GaAs (F-43m) with Ge replacing 3.12% of the Ga atoms (6.9×10²⁰ cm⁻³) (periodic neutral impurities, r2SCAN lattice of the undoped host, spin-orbit coupling neglected) was studied in r2SCAN (remark: not checked against measurements), where its shift on doping of the lowest level into which the conduction band edge splits equals -0.208 eV, its spectral weight of the lowest level into which the conduction band edge splits equals 68 %, its shift on doping of the second-lowest level into which the conduction band edge splits equals 0.160 eV and its spectral weight of the second-lowest level into which the conduction band edge splits equals 30 %.

Within r2SCAN+rVV10, Ru_6 cluster adsorbed on W(110) (lowest-energy structure found, unreacted with the surface) (remark: this method missed its lab check) is found to have a binding energy per atom against isolated adatoms (positive if bound) of 0.03 eV, an energy to detach one atom as an isolated adatom of -0.02 eV, an energy per atom relative to the bulk metal of 0.03 eV, a binding energy per atom against free atoms (positive if bound) of 6.64 eV, an energy to split into adsorbed clusters of 4 and 2 atoms of 0.14 eV and an energy to split into adsorbed clusters of 3 and 3 atoms of 0.06 eV.

Ge–Ge bond oxidation in GeHF$_2$-GeH$_3$ (a germanium cluster model) by H$_2$O$_2$ in aqueous solution (with 3 extra water molecules treated explicitly, 1 mol L⁻¹ etchant, oxidation via a multistep mechanism) was studied in LC-ωPBE-D3(BJ)/SMD//B3LYP-D4 (remark: this method missed its lab check), where its Gibbs energy of the reactant complex relative to the separated reactants (25 °C) equals 28.1 kJ/mol, its Gibbs energy of the first transition state relative to the separated reactants (Ge-O forms and 2 H transfers, 25 °C) equals 63.6 kJ/mol, its Gibbs energy of the intermediate relative to the separated reactants (adduct, 25 °C) equals 49.9 kJ/mol, its Gibbs energy of the second transition state relative to the separated reactants (Ge-O forms, Ge-Ge breaks, O-O breaks and H transfer, 25 °C) equals 140.4 kJ/mol and its Gibbs energy of the product complex relative to the separated reactants (25 °C) equals -351.3 kJ/mol.

Within PBEsol + Landauer transport, the bcc Nb(110) / hcp Ru(0001) junction (listed from the bottom up, matched at 9:11 surface cells, strained by up to 0.1%, each crystal's close-packed rows turned from the last one's by 5°) (remark: the same calculation in r2SCAN missed its lab check; an idealized interface) is found to have a specific resistance of 0.700 fΩ m², a mean electron reflection probability (incident from the lower Nb) of 58.0 %, a mean electron reflection probability (incident from the upper Ru) of 52.9 % and a Landauer conductance per area of 0.7925 ×10¹⁵ S/m².

the C⁺ + O⁻ ion-pair channel in gas-phase electron–CO collisions was studied in CCSD(T)//ωB97X-D3(BJ) (remark: not checked against measurements), where its thermochemical threshold energy at 0 K equals 20.81 eV.

Within ωB97M(2)//PBE0-D3(BJ), the gas-phase reaction LiCl → Li + Cl (remark: not checked against measurements) is found to have a bond dissociation enthalpy at 298 K of 458.1 kJ/mol.

Within r2SCAN+rVV10, the band of the torsion of OH bonded to Si (one mode per cell) at the reacting site before the step O-H* + SiH3(NiPr2) → O-SiH3* + HNiPr2 on amorphous SiO2 with 4.1 OH per nm² (1.5 nm² cell) (remark: such values missed their lab check in r2SCAN+rVV10; one small patch, and a learned potential made the glass; less sure, as it couples to atoms that were held) is found to have a harmonic wavenumber of 530 cm-1 and a harmonic wavenumber with D in place of H of 388 cm-1.

C in place of one Ru atom in the top plane of the Al/Ru-terminated RuAl(110) surface (C relaxes off the site) was studied in rev-vdW-DF2 (remark: this method missed its lab check on pure metals), where its substitution energy (C taken from gaseous CH4 minus 2 H2, Ru returned to solid Ru) equals 2.17 eV and its segregation energy (from the like site 4.2 Å deep, negative if this site is favored) equals -1.73 eV.

the gas-phase dissociative ionization e⁻ + SnCl4(py) → SnCl3(py)⁺ + Cl + 2 e⁻ (py: pyridine) was studied in ωB97M-V//ωB97X-D3(BJ) (remark: not checked against measurements), where its thermochemical threshold energy at 0 K equals 9.78 eV.

An O atom (bonded to 1 In, 1 Ga and 1 Zn; 3.88 Å from the defect) at an O vacancy (charge +2; the missing O was bonded to 1 In and 2 Ga; nearest metals Ga at 1.9 Å, Ga at 2.2 Å, In at 2.7 Å, Ga at 3.2 Å and Zn at 3.5 Å) in a-InGaZnO$_4$ at a low density of 5.24 g/cm³ was studied in HSE06 on r2SCAN geometries (remark: such values missed their lab check; a learned potential made the glass), where its quadrupole coupling C_Q of ¹⁷O equals 5.05 MHz.

Within r2SCAN-D4//ωB97X-D3(BJ), polar dissociation of [LiBr]2(g) into LiBr⁺ and LiBr⁻ by electron impact (remark: not checked against measurements) is found to have a thermochemical threshold energy at 0 K of 10.36 eV.

Within transition-state theory on optB88-vdW//r2SCAN+rVV10, the reaction Ge-H* + SiH2Cl2 → Ge-Cl* + SiH3Cl on H/Si$_{0.5}$Ge$_{0.5}$(100)-(2×1) (two H per dimer, one on each atom) (cell footprint 1.22 nm², gas pressure set to 10 Pa) (remark: r2SCAN+rVV10 missed its lab check on sticking probabilities; one random arrangement of the alloy) is found to have a Arrhenius activation energy of the reaction from the adsorbed state (250 °C) of 1.17 eV, a log10 of the rate constant of the reaction from the adsorbed state in s⁻¹ (250 °C) of 1.0, a log10 of the reverse rate constant in s⁻¹ (250 °C) of 1.9 and a log10 of the reaction probability per collision (250 °C) of -11.9.

Within rev-vdW-DF2, SiClF3 adsorbed on Ni/Si-terminated NiSi(111) (remark: this method missed its lab check on binding energies) is found to have a harmonic free energy of adsorption at 10 Pa (200 °C) of 0.88 eV, a harmonic free energy of adsorption at 10 Pa (300 °C) of 1.10 eV and a harmonic free energy of adsorption at 10 Pa (400 °C) of 1.33 eV.

Within RPBE//rev-vdW-DF2, the reaction cyclo[C(CHCH2)CCHCHCH]* → cyclo[C(CH)CCHCHCH]* + CH2* on Si-terminated IrSi(011) (axes b < a < c) is found to have an activation barrier from the adsorbed reactant of 1.21 eV.

surface-bound CHC on the (110) facet of molybdenum (1.12 nm² of surface per periodic cell) was studied in rev-vdW-DF2, where its mean formation energy per adsorbate (6.2 per nm², against CH4(g) and H2(g)) equals 1.37 eV and its mean formation energy per adsorbate (7.1 per nm², against CH4(g) and H2(g)) equals 1.48 eV.

An O atom (of a hydroxyl; neighbours Ga at 2.13 Å (which has 5 O), In at 2.24 Å (5 O), In at 2.36 Å (6 O), In at 2.57 Å (6 O); H at 1.011 Å; 1.01 Å from the defect) at interstitial H (charge -1; as a hydroxyl; nearest metals Ga at 2.5 Å, In at 2.6 Å, In at 2.8 Å, In at 2.9 Å and In at 3.0 Å) in amorphous oxide of In and Ga in the atomic ratio 1:1 was studied in r2SCAN ΔSCF (remark: a learned potential made the glass; metals trap two of the electrons, and in HSE06 such forms are almost never as stable as charge +1; includes a lasting rearrangement of the glass; without the cell's charged background, about 0.2 eV higher per unit of positive charge), where its core-level O 1s binding-energy shift (relative to its element's mean in the defect-free film) equals 0.65 eV.